Calculated properties

compound & space group & case & method & remark & result & experiment \\
\hline
hydrogen-terminated Si(110) surface & - & reaction CH3(g) + H* → CH4(g) (abstraction by a radical) at a surface Si atom, in-plane supercell area of 1.25 nm² & r²SCAN+rVV10 & not checked against measurements & adsorption energy before reaction (negative if bound) -0.11 eV; reaction energy (from the separated reactants to the separated products) -1.18 eV; reaction energy (from the separated reactants to the adsorbed products, before desorption) -1.28 eV; desorption energy of the gaseous product 0.10 eV & - \\
gas-phase reaction SeH(nPr) → SeH2 + propene & - & - & ωB97M(2)//PBE0-D3(BJ) & not checked against measurements & activation enthalpy at 298 K (one step) 277.8 kJ/mol & - \\
pristine Cu(111) & - & reaction [C5H7O2]* + Hf(OiPr)4 → OiPr* + [C5H7O2]Hf(OiPr)3* (Hf(OiPr)4 = tetraisopropoxohafnium) at a full inhibitor layer of acetylacetone (enol) (bound by Hacac → C5H7O2* + ½ H2; 2.7 per nm²), A = 1.48 nm² per cell & optB88-vdW//r²SCAN+rVV10 & not checked against measurements; an unconfirmed saddle & transition-state energy (relative to the separated reactants) -0.51 eV; activation barrier (from the adsorbed state) 0.74 eV & - \\
the gas-phase silylation Ta((CH3)3CN)(N(CH3)2)3 + Si2H6 → Ta((CH3)3CN)(N(CH3)2)2(SiH3) + SiH3N(CH3)2 & - & - & PBE0-D3(BJ)//ωB97X-D3(BJ) & not checked against measurements & activation enthalpy at 298 K (from separated reactants, singlet path) 43.5 kJ/mol & - \\
H-covered Si0.5Ge0.5(001)-2×1, strained to the lattice of Si (−2.0%) & - & reaction Si2H6(g) + H* → SiH3* + SiH4(g) (exchange with a surface group; the molecule's Si atom gives one of its own H atoms to the leaving group, and takes the surface's) at a surface Si atom, 2.36 nm² cell & transition-state theory on ωB97M-V//r²SCAN+rVV10 & not checked against measurements; one random arrangement of the alloy & log10 of the rate of crossing the barrier in s⁻¹ (from the gas at 1 Torr, per free site, 400 °C) -8.5; log10 of the rate of crossing the barrier in s⁻¹ (from the gas at 1 Torr, per free site, 600 °C) -5.9; log10 of the rate of crossing the barrier in s⁻¹ (from the gas at 1 Torr, per free site, 800 °C) -4.3; log10 of the rate of crossing the barrier in s⁻¹ (from the gas at 1 Torr, per free site, 1000 °C) -3.1; log10 of the rate constant of crossing the barrier in s⁻¹ (from the adsorbed state, 400 °C) -1.4; log10 of the rate constant of crossing the barrier in s⁻¹ (from the adsorbed state, 600 °C) 1.9 & - \\
hexagonal aluminum nitride & P6$_{3}$mc & primary N recoil, wurtzite lattice, 4 Al nearest neighbours, simulation cell of 192 atoms at 0 K, initial velocity at roughly 3° to [000-1] and 3° to the direction towards a bonded neighbour, along a line passing 0.1 Å from the Al atom 1.9 Å in front & r²SCAN molecular dynamics & - & farthest excursion of the struck atom (after a recoil of 11.9 eV) 1.10 Å; farthest excursion of the struck atom (after a recoil of 14.3 eV) 1.17 Å; farthest excursion of the struck atom (after a recoil of 17.2 eV) 1.24 Å; farthest excursion of the struck atom (after a recoil of 20.6 eV) 1.30 Å; farthest excursion of the struck atom (after a recoil of 24.8 eV) 1.36 Å; farthest excursion of the struck atom (after a recoil of 29.7 eV) 1.41 Å & - \\
H-adsorbed TiN(100) (θ = 8.4 H/nm², initially adsorbate-free surface) & - & removal of one surface atom as NH3(g), surface area of 0.71 nm² per cell & RPBE//r²SCAN+rVV10 & not checked against measurements; a rebuilt layer, which a real surface needn't reach; an upper bound & removal energy (at the easiest site found, with any ligands taken from the surface) 0.87 eV & - \\
4H-SiC(0001), with one OH on each top Si atom & - & adsorbed product of the step O-H* + Hf(NMe2)4 → O-Hf(NMe2)3* + HNMe2, coverage 1.02 per nm² & r²SCAN on r²SCAN+rVV10 geometries & an idealized termination; the product may have lower forms & shift of the vacuum level by the adsorbate (relative to the adsorbate-free surface) -0.22 eV & - \\
Σ97 (5 5 12)[1-10] symmetric tilt grain boundary in bcc W & - & - & r²SCAN & - & radius of the largest interstitial hole, to the nearest nucleus 2.16 Å & - \\
the gas-phase dissociation iPr-fmd → (CH3)2CHNCH + NiPr & - & parent molecule: the neutral radical of the N,N'-diisopropylformamidinato ligand & CCSD(T)//ωB97X-D3(BJ) & not checked against measurements & bond dissociation energy at 0 K 3.63 eV & - \\
Rh & Fm-3m & free-standing 1.76 nm thick (111) film, 8 atomic layers, with 8 O atoms/nm² adsorbed in an ordered layer on the top face, 300 K, current along [1-21] & PBEsol on rescaled r²SCAN geometries & not checked against measurements; functionals differ widely on its moments & ballistic conductance per width 35.8 G₀/nm; ballistic conductance per cross-sectional area 1.59 ×10¹⁵ S/m²; ratio to the bulk's ballistic conductance per area 0.684; ratio to the bulk's conductivity (at the same constant relaxation time) 0.488 & - \\
low quartz (silicon dioxide) & - & F–F complex ($\mathrm{F_{i}}$–$\mathrm{F_{O}}$), charge -1, spin 1/2, about C1 symmetry, nucleus: F with 1 Si at 1.74 Å, part of the defect, 2.19 Å from the atom with the most spin & HSE & this charge is never the stable one; in a test radical the isotropic part was over 25% off the all-electron value & principal ¹⁹F hyperfine value (smallest in size) 360 MHz; principal ¹⁹F hyperfine value (middle in size) 363 MHz; principal ¹⁹F hyperfine value (largest in size) 856 MHz; core-polarization part of the isotropic ¹⁹F hyperfine coupling -106 MHz & - \\
gaseous MnH(CO)5 & - & name: pentacarbonylhydridomanganese & ωB97X-D3(BJ) & - & Hirshfeld charge on the Mn atom -0.08 e; Hirshfeld charge on the H atom -0.05 e; least positive Hirshfeld charge on one carbonyl ligand 0.00 e; most positive Hirshfeld charge on one carbonyl ligand 0.03 e & - \\
monoclinic IGZO & P2/m & substitutional vanadium on the Ga site, Ga and Zn ordered in rows, charge +1, spin 1/2, about Cs symmetry, nucleus: Zn with 4 O at 1.96 to 2.02 Å, 3.25 Å from the atom with the most spin, mean of 2 alike & HSE & the isotropic part lacks core polarization & principal ⁶⁷Zn hyperfine value (smallest in size) 5.35 MHz; principal ⁶⁷Zn hyperfine value (middle in size) 5.42 MHz; principal ⁶⁷Zn hyperfine value (largest in size) 6.14 MHz & - \\
gaseous 1,3-dimethylimidazol-2-ylidene (IMe) & - & C atom (bonded to H, C and N; one of 2 alike), gas phase, single molecule & r²SCAN ΔSCF on r²SCAN+rVV10 geometries & - & core-level C 1s binding energy (from the vacuum level, calibrated to one measured line) 290.88 eV; core-level C 1s binding-energy shift (relative to C bonded to 4 H in gaseous CH4) 0.04 eV; initial-state part of the C 1s shift (relative to C bonded to 4 H in gaseous CH4) 1.32 eV; final-state (screening) part of the C 1s shift (relative to C bonded to 4 H in gaseous CH4) -1.28 eV & - \\
β-silicon nitride & - & substitutional Hf on the Si site, charge -1, spin 1/2, about Cs symmetry, nucleus: Si with 4 N at 1.67 to 1.74 Å, 3.24 Å from the atom with the most spin & PBEsol on HSE06 geometries & the isotropic part lacks core polarization & isotropic ²⁹Si hyperfine coupling a -14.0 MHz; axial ²⁹Si hyperfine coupling b (A∥ = a + 2b) -1.18 MHz & - \\
aqueous cleavage of the Sn-O bond of Sn(OH)3-OZn(OH)(H2O)2 (a cluster model of an oxide of In, Ga, Zn or Sn, such as IGZO or ITO) by oxalic acid & - & 3 further explicit waters, etchant at 1 mol/L & ωB97M-V/C-PCM//B3LYP-D4 & this method missed its lab check; includes the metal's uptake of water; the metal may hold too few waters; forms with a further bridge, which can be much lower, were left out & Gibbs energy of the reactant complex relative to the separated reactants (25 °C) -36.3 kJ/mol; Gibbs energy of the product complex relative to the separated reactants (25 °C) -146.7 kJ/mol & - \\
CsCl-type YCu & - & - & RPBE & - & lattice constant a 3.522 Å & a = 3.476 Å (CsCl type, 298 K) \\
fluorinated α-Al2O3(0001), with 15.3 bridging F per nm² & - & band of the antisymmetric Al-F stretch of F bonded to two Al (mixed with the skeletal bend at Al bonded to three F and three O; the higher in wavenumber of 2 such; one mode per cell), in-plane cell area of 1.4 nm² & GGA-PBEsol & not checked against measurements & infrared intensity (per cell, field normal to the surface) 57 km/mol & - \\
Sc,Ta co-doped antipolar orthorhombic Pbca HfO$_{2}$ with 6.25% Sc and 6.25% Ta on the cation sites & - & zero stress, one Hf$_{28}$Sc$_{2}$Ta$_{2}$O$_{64}$ special quasirandom structure (SQS) & DFT-LDA & not checked against measurements & energy relative to the polar Pca21 phase -17.3 meV per formula unit & - \\
cubic tantalum metal & Im-3m & N in an interstitial site at the coherent twin boundary with (112) twin plane, laterally displaced from the ideal structure & PBEsol on r²SCAN geometries & not checked against measurements; may be too low, as whole planes slid; may not be converged with the cell's size & segregation energy (on the lowest site in the fault, negative if bound) -0.539 eV & - \\
amorphous oxide of In and Ga in the atomic ratio 2:1 & - & O atom (bonded to 3 In and 1 Ga; 3.35 Å from the defect) at an O vacancy (charge +2; the missing O was bonded to 3 In and 1 Ga; nearest metals In at 2.1 Å, Ga at 2.1 Å, In at 2.4 Å, In at 2.7 Å and Ga at 3.1 Å) & LAK on r²SCAN geometries & such values missed their lab check; a learned potential made the glass & quadrupole coupling C_Q of ¹⁷O -2.71 MHz & - \\
gas-phase reaction ReO3H → ReO3 + H & - & - & a collision-limit estimate on CCSD(T)//PBE0-D3(BJ) & not checked against measurements & log10 of an upper bound on the high-pressure rate constant in s⁻¹ (200 °C) -20.5; log10 of an upper bound on the high-pressure rate constant in s⁻¹ (300 °C) -14.0; log10 of an upper bound on the high-pressure rate constant in s⁻¹ (400 °C) -9.4 & - \\
hexagonal MoS$_{2}$ (2H, P63/mmc) with 12.5% V occupancy of the Mo site (2.3×10²¹ V atoms/cm³) & - & neutral dopants periodically arranged in the layered bulk, cell fixed to the undoped r2SCAN+rVV10 one, spin-orbit interaction omitted & TASK on r²SCAN+rVV10 geometries & not checked against measurements & Fermi level below the valence band edge (undoped host with as many holes in rigid bands) 0.741 eV; density of states at the Fermi level (undoped host with as many holes in rigid bands) 8.1e+21 per eV per cm³ & - \\
hexagonal ruthenium metal & P6$_{3}$/mmc & interstitial O-O pair, 96-site supercell, O–O distance 3.10 Å, no shared host neighbors, each O coordinated by 4 Ru & PBEsol on rescaled r²SCAN geometries & not checked against measurements; the interaction reaches far, so further shells and periodic images may matter & binding energy (positive if they attract) 0.418 eV & - \\
Al(CH$_{3}$CH(CH$_{2}$)CH$_{3}$)I2(ad) dissociation to AlI$_{2}$(ad) + CH$_{3}$CH(CH$_{2}$)CH$_{3}$(ad) over Al$_{3}$Ta(110) (Al termination) & - & - & harmonic transition-state theory on optB88-vdW//rev-vdW-DF2 & the same calculation in rev-vdW-DF2 missed its lab check on barriers; no saddle was found on the path & log10 of the forward rate constant in s⁻¹ (200 °C) 8.6; log10 of the forward rate constant in s⁻¹ (300 °C) 9.6; log10 of the forward rate constant in s⁻¹ (400 °C) 10.3; log10 of the backward rate constant in s⁻¹ (300 °C, per site at unit coverages) 13.1; log10 of the reaction probability per collision from the gas (300 °C) 0.0 & - \\
Li–Ge pair (neutral atoms, isolated) & - & lowest state found, classical two-body scattering using the repulsive portion of V(R), COM collision energy & scalar-relativistic Hartree-Fock & not checked against measurements & momentum-transfer cross section (at 100 eV) 1.70 Å²; momentum-transfer cross section (at 300 eV) 0.860 Å²; momentum-transfer cross section (at 1000 eV) 0.335 Å²; momentum-transfer cross section (at 3000 eV) 0.127 Å² & - \\
ferroelectric orthorhombic hafnium dioxide & - & vacancy on the O sublattice, charge +1, spin 1/2, on the O site with 3 Hf at a mean 2.10 Å, about C1 symmetry, nucleus: Hf with 6 O at 2.01 to 2.22 Å, 3.95 Å from the atom with the most spin & PBEsol on HSE06 geometries & hardly checked against measurements for such a metal; the electron may be partly the host's own; the orbital term is left out, and may be large; the isotropic part lacks core polarization & isotropic ¹⁷⁷Hf hyperfine coupling a 60.2 MHz; axial ¹⁷⁷Hf hyperfine coupling b (A∥ = a + 2b) 7.70 MHz & - \\
V_O filled by one H in amorphous In-Zn-O, In:Zn = 1:1 & - & site-averaged & DD-PBE0 + transition-state theory with r²SCAN prefactors & a learned potential made the glass; not checked against measurements; in r2SCAN it would probably ionise first at some sites & log10 of the lowest-barrier hop's rate per second (charge +1, from H on metal to a hydroxyl, at 100 °C) -2.6; log10 of the lowest-barrier hop's rate per second (charge +1, from H on metal to a hydroxyl, at 250 °C) 1.9; log10 of the lowest-barrier hop's rate per second (charge +1, from H on metal to a hydroxyl, at 400 °C) 4.4 & - \\
reaction Mo((CH3)3CN)2(N(CH3)2)N* + H* → Mo((CH3)3CN)2N* + HN(CH3)2* on Mo/N-terminated β-Mo2N(001) & - & - & harmonic transition-state theory on RPBE//rev-vdW-DF2 & the program warned about an electronic state & log10 of the forward rate constant in s⁻¹ (200 °C, per site at unit coverages) -2.2; log10 of the forward rate constant in s⁻¹ (300 °C, per site at unit coverages) 0.5; log10 of the forward rate constant in s⁻¹ (400 °C, per site at unit coverages) 2.5; log10 of the backward rate constant in s⁻¹ (300 °C, per site at unit coverages) 0.8 & - \\
monoclinic Al$_{7}$BN$_{8}$ & Cm & substitutional Sb on the Al site, chemically ordered alloy, 4b position with a first shell of 4 N at a mean radius of 1.90 Å, growth most favourable to this defect, μ − μ$_{element}$ = 0 eV for Sb and -2.23 eV for Al & r²SCAN with HSE06 band edges & the host itself is unstable; the chemical potentials are unsure; not checked against measurements & formation energy with Fermi level in mid gap 3.76 eV & - \\
hydroxylated m-ZrO$_{2}$(-111) (4.5 bridging OH nm⁻²) & - & reaction O-H* + SiCl4 → O-SiCl3* + HCl (first ligand exchange), A = 1.33 nm² per surface cell & r²SCAN+rVV10 & - & length of the new Si-O bond in the product 1.57 Å & - \\